r2SCAN gives ordered Hg0.5Zn0.5O in No. 122 a g(EF) of 0.017 per eV per atom.
r2SCAN+U+rVV10 predicts that KCaCu2Cl6 in No. 2 has a g(EF) of 0.78 per eV per atom.
r2SCAN+rVV10 predicts that Y2PdTe in No. 166 has a g(EF) of 0.65 per eV per atom.
r2SCAN gives Mg8Rh2Ir in C2/m a g(EF) of 0.31 per eV per atom.
r2SCAN predicts that Ni2CrS4 in No. 74 has a g(EF) of 0.36 per eV per atom.
r2SCAN predicts that La4MgFe in F-43m has a g(EF) of 1.10 per eV per atom.
r2SCAN gives ZrCo2Ga5 in I4/mmm a g(EF) of 0.38 per eV per atom.
r2SCAN gives Sc4Mo2Ga3C3 in No. 15 a g(EF) of 0.38 per eV per atom.
r2SCAN predicts that Ca2Cu4GaSn3 in No. 115 has a g(EF) of 0.37 per eV per atom.
r2SCAN gives Rh2Pd13 in P-1 a g(EF) of 0.98 per eV per atom.
r2SCAN gives ZrIrAs in Imm2 a g(EF) of 0.33 per eV per atom.
r2SCAN+rVV10 gives Ag4Ge2Te5 in No. 166 a g(EF) of 0.43 per eV per atom.